Crystal & Symmetry & Theory & Result \\
\hline
NiCuAl2 & P2/m, #10 & PET-OMat-S (machine-learned potential) & isotropic shear modulus μ (Hill approximation) 50.99 GPa; VRH Young's modulus 135.4 GPa; isotropic Poisson ratio (VRH) 0.328; longitudinal sound velocity vl (polycrystalline) 5.947 km s⁻¹; transverse wave speed cT in a polycrystalline solid 3.008 km s⁻¹; elastic Debye temperature θD 427.2 K \\
Ni4SiGe3 & P21/m & PET-OMat-S (machine-learned potential) & isotropic shear modulus μ (Hill approximation) 52.57 GPa; VRH Young's modulus 140.1 GPa \\
Ga3NPAs & P3m1, #156 & PET-MAD-S 1.6 (machine-learned potential) & isotropic shear modulus μ (Hill approximation) 48.93 GPa; VRH Young's modulus 124.8 GPa; second-order elastic constant C11 154.7 GPa; second-order elastic constant C12 62.89 GPa; second-order elastic constant C13 49.08 GPa; second-order elastic constant C33 203.4 GPa \\
GaAl2As2Sb & P3m1, #156 & LDA & isotropic shear modulus μ (Hill approximation) 38.18 GPa; VRH Young's modulus 95.93 GPa; second-order elastic constant C11 121.6 GPa; second-order elastic constant C12 39.73 GPa; second-order elastic constant C13 33.22 GPa; second-order elastic constant C33 134.9 GPa \\
SrAl2TiO6 & P4/mmm & MACE-MPA-0 (machine-learned potential) & isotropic shear modulus μ (Hill approximation) 104.4 GPa; VRH Young's modulus 263.4 GPa; second-order elastic constant C11 326.1 GPa; second-order elastic constant C12 132.8 GPa; second-order elastic constant C13 96.66 GPa; second-order elastic constant C33 351.9 GPa \\
Li6FePb2 & P-62m & MACE-MPA-0 (machine-learned potential) & isotropic shear modulus μ (Hill approximation) 8.73 GPa; VRH Young's modulus 23.52 GPa; second-order elastic constant C11 48.39 GPa; second-order elastic constant C12 12.21 GPa; second-order elastic constant C13 11.11 GPa; second-order elastic constant C33 65.27 GPa \\
TiGeO4 & Cmmm, #65 & MACE-MPA-0 (machine-learned potential) & isotropic shear modulus μ (Hill approximation) 111.4 GPa; VRH Young's modulus 279.2 GPa; isotropic Poisson ratio (VRH) 0.253; longitudinal sound velocity vl (polycrystalline) 8.211 km s⁻¹; transverse wave speed cT in a polycrystalline solid 4.720 km s⁻¹; elastic Debye temperature θD 719.4 K \\
ordered AlAs0.25P0.75 & P-43m, #215 & SevenNet-0 (machine-learned potential) & isotropic shear modulus μ (Hill approximation) 33.78 GPa; VRH Young's modulus 89.65 GPa; second-order elastic constant C11 118.2 GPa; second-order elastic constant C12 70.30 GPa; second-order elastic constant C44 42.55 GPa; isotropic Poisson ratio (VRH) 0.327 \\